| Formula | Space group | System | Theory | Remark | Result |
|---|---|---|---|---|---|
| gas-phase reaction Hf(N(CH3)2)3Cp + cyclo[CH2SiH2CH2SiH2] → Hf(CH2SiH2CH2SiH2N(CH3)2)(N(CH3)2)2Cp | - | second reactant: a molecular model of a carbosilane ring of two Si; surface modeled: a low-k organosilicate | ωB97X-D3(BJ) | - | d(Hf–N) of the broken bond in the product 5.11 angstrom; product Mayer bond order for the broken hafnium–nitrogen bond 0.00; newly formed Hf–C bond distance in the product 2.26 angstrom; MBO(Hf–C) for the new bond in the product 0.96; newly formed Si–N bond distance in the product 1.72 angstrom; MBO(Si–N) for the new bond in the product 1.10 |
| ring-C6 adsorbed on Si-terminated MnP-type RhSi(011) (axes b < a < c) | - | ring-C6: a ring of bare carbon atoms | r2SCAN+rVV10//rev-vdW-DF2 | the same calculation in rev-vdW-DF2 missed its lab check | ΔE_form (ref. CH₄(g) and H₂(g)) 14.16 eV |
| electron-attachment-induced cleavage of vapor-phase CHF₂OCH₃ into neutral CH₃OCF₂ and the atomic hydrogen anion | - | parent molecule: difluoromethyl methyl ether | PBE0-D3(BJ)//ωB97X-D3(BJ) | not checked against measurements | thermochemical threshold at 0 K 3.61 eV |
| Cu (111), bare | - | reaction Ru(EtCp)2 → Ru(EtCp)* + EtCp* (Ru(EtCp)2 = bis(ethylcyclopentadienyl)ruthenium) at a full inhibitor layer of hexanethiol (bound by HexSH → C6H13S* + ½ H2; 6.1 per nm²), 1.48 nm² cell | optB88-vdW//r2SCAN+rVV10 | not checked against measurements; from a constrained structure, not a true saddle; the inhibitors move aside, over an unknown barrier | transition-state energy relative to the separated reactants 11.41 eV; activation energy from the adsorbed state 11.99 eV; ETS(inhibited) − ETS(uninhibited), each at its best site 11.64 eV |
| HCOO adsorbed on Ir(111) precovered with 1.9 (MeCp) per nm² | - | 1.61 nm² cell | optB88-vdW//rev-vdW-DF2 | the same calculation in rev-vdW-DF2 missed its lab check on clean surfaces | formation energy (gas-phase references: H₂O, CH₄, H₂) 1.00 eV |
| gas-phase fragmentation [SnCl₂(C₂H₄)]⁻ (weakly associated fragments) → [SnCl₂]⁻ + C₂H₄ | - | - | ωB97M-V//ωB97X-D3(BJ) | not checked against measurements | energy change on dissociation at 0 K 0.16 eV |
| amorphous HfO₂ surface with OH at an areal density of 6.7 nm⁻² | - | O atom (bonded to C and Hf, and to Hf of the surface; accepting an H bond from O; one of 3 alike) of intact adsorbed Hf(OMe)4, coverage 0.84 per nm² | HSE06 ΔSCF on r2SCAN+rVV10 geometries | its lab check passed, but had no case like this; one small patch, and a learned potential made the glass | O 1s XPS peak position on a binding-energy scale zeroed at the adsorbate-free surface's vacuum level and calibrated with one measured line 535.81 eV; EB(O 1s) − EB(substrate O 1s) 1.46 eV |
| N on O's site in a stack of monoclinic HfO₂(010) between Pt(111) electrodes | - | 1.3 Å from the electrode's outer plane at interface 1, at a site bonded to 2 Hf + 1 Pt, 9.4×10¹³ per cm² | LAK | one site in one model; the defect moves or rebonds away from this site; run without spin; not checked against measurements | ΔEf at the gate-electrode Fermi level, N₂ and O₂ molecules as references 3.07 eV |
| zinc-blende InAs | F-43m | interstitial Mo, in the growth that favours it most, with chemical potentials relative to the elements of -0.04 eV for Mo | r2SCAN+rVV10 with HSE06 band edges | a lower state may be missing; the defect may not keep this charge in a larger cell; an unsure finite-size correction; not checked against measurements | formation energy in the +4 charge state with the Fermi level at the valence band maximum 3.21 eV |
| 4H-SiC | P63mc | interstitial Si, net spin 1 μB at charge +1 and 0 μB at charge 0 | DD-r2SCAN | a lower state was found; one charge is never the lowest (negative U) | transition level ε(0/+) measured from the VBM 2.00 eV; transition level ε(0/+) measured down from the CBM 1.51 eV |
| electron-attachment-induced cleavage of vapor-phase NbF₅(OH₂) into neutral NbF₄(OH₂) and the atomic fluorine anion | - | - | PBE0-D3(BJ)//ωB97X-D3(BJ) | not checked against measurements | thermochemical threshold at 0 K 2.02 eV |
| 5-atom copper nucleus on α-cristobalite SiO₂(101) bearing 4.9 single (non-geminal) silanols per nm² | - | lowest heaped or upright form | r2SCAN+rVV10 | may include a change of the surface itself | shortest intracluster Cu–Cu distance 2.29 angstrom; shortest adsorbate–O(surface) distance 2.08 angstrom; Bader net charge on the supported cluster (positive = electron-deficient) 0.11 e; Hirshfeld net spin population N↑ − N↓ of the cluster 0.7 μB; adhesion energy relative to the free cluster frozen in its supported geometry (positive = bound) 1.67 eV |
| interstitial H near the interface of orthorhombic Hf0.5Zr0.5O2(100) on amorphous SiO2 | - | 4.1 Å into the orthorhombic Hf0.5Zr0.5O2 from interface 2, bonded to 1 O at charge +1, bonded to 1 Hf + 2 Zr at charge -1 | TASK | one site in one model; the H stays a proton, with its electrons on the stack's own atoms; its depth differs with its charge; the same calculation in HSE06 missed its lab check | U_eff (q = 0) -3.65 eV |
| gaseous CFCl2⁻ | - | singlet, anion of: dichlorofluoromethyl radical | ωB97X-D3(BJ) | - | ZPVE 0.180 eV |
| hydroxylated α-Al2O3(0001), with 15.3 bridging OH per nm² | - | reaction O-H* + ZrCl4 → O-ZrCl3* + HCl (first ligand exchange), 1.37 nm² cell | transition-state theory on ωB97M-V//r2SCAN+rVV10 | r2SCAN+rVV10 missed its lab check on barriers | log10 k (s⁻¹) for barrier crossing from the adsorbed state, 100 °C -2.4; log10 k (s⁻¹) for barrier crossing from the adsorbed state, 200 °C 0.9; log10 k (s⁻¹) for barrier crossing from the adsorbed state, 300 °C 3.0; log10 k (s⁻¹) for barrier crossing from the adsorbed state, 400 °C 4.5 |
| h-BN-like GaN with 8.33% Y substitution on the cation sublattice, layers constrained to be planar | - | clamped to the wurtzite phase's (0001) plane at -3% biaxial strain, one quasi-random Ga44Y4N48 cell | r2SCAN+rVV10 | - | mean Bader charge on Ga atoms 1.64 e; mean Bader charge on Y atoms 2.04 e; mean Bader charge on N atoms -1.67 e |
| nitrogen-on-oxygen substitutional defect in InGaZnO₄ (amorphous, 270 K/ps cooling) | - | at an O site originally bonded to Ga at 1.83 Å, Ga at 1.99 Å, In at 2.21 Å, In at 2.45 Å | r²SCAN | a learned potential made the glass; not checked against measurements, and a related check on crystals missed; one site in one model; may include the glass's own relaxation | transition level ε(-/+) measured from the VBM 0.28 eV |
| a free-standing (001) film of 6 cation layers cut from polar orthorhombic (Pca21) Hf0.5Zr0.5O2 | - | polar axis c, Hf and Zr in alternate planes, with 1 × (O²⁻ added on the positive face and O²⁻ taken off on the negative face) per 26 Å² cell, faces named by its polarization as cut | HSE06 on r2SCAN+rVV10 geometries | not checked against measurements; the film left that phase as it relaxed, and what it became depends on the search; the k-mesh can miss a band edge | ionisation energy EI on the P+ side 8.04 eV; IE of the P⁻ face 8.04 eV; electron affinity of the positive polar surface 2.83 eV; E_vac − E_CBM at the negative polar face 2.83 eV; computed band gap (counting any surface states) 5.21 eV |
| Br-loss channel forming GaF₂⁻ in DEA to gaseous GaF₂Br | - | - | B2GP-PLYP-D3(BJ)//ωB97X-D3(BJ) | not checked against measurements | thermochemical threshold at 0 K 0.72 eV |
| gaseous Y(NH2) | - | name: amidoyttrium | binary-encounter-Bethe (BEB) theory on Hartree-Fock orbitals with an ωB97M-V threshold | not checked against measurements; Hartree-Fock's electronic state may differ from DFT's | total electron-impact ionization cross section at 50 eV 9.08 Å²; total electron-impact ionization cross section at 70 eV 8.77 Å²; total electron-impact ionization cross section at 100 eV 8.02 Å²; total electron-impact ionization cross section at 200 eV 5.95 Å²; total electron-impact ionization cross section at 500 eV 3.36 Å²; total electron-impact ionization cross section at 1000 eV 2.01 Å² |
| amorphous indium-gallium oxide (1:2 In:Ga) | - | Ga atom (bonded to 5 O at 1.87 to 2.07 Å), defect-free, quenched sample 1 | r²SCAN | such values missed their lab check; a learned potential made the glass | nuclear quadrupole coupling constant C_Q of ⁷¹Ga 17.6 MHz; EFG tensor asymmetry 0.48 |
| TaCl3 adsorbed on Al-terminated Al3Ta(110) | - | - | RPBE//rev-vdW-DF2 | the same calculation in rev-vdW-DF2 missed its lab check; may be bound too weakly, as this method favours another spin | adsorption energy ΔE_ads (exothermic negative) -2.79 eV; formation energy relative to Ta(s), HCl(g) and H₂(g) -2.98 eV |
| an adatom of W on the Se face on free-standing monolayer WSSe (Janus 2H) | - | - | r2SCAN+rVV10 | - | ground-state charge for electron chemical potential at midgap 0.00 e |
| Si(110) covered with hydrogen except at the reacting site | - | band of the antisymmetric Si-H stretch of SiH3 bonded to Ge (one mode per cell) at the reacting site before the step SiH3* → SiH* + H2(g) (at two bonded surface atoms (Ge-SiH3 and Ge-H)), 1.3 nm² cell | PBEsol | not checked against measurements; rough, from few k-points | absolute IR intensity A per cell (E ∥ surface, both directions summed) 110 km/mol |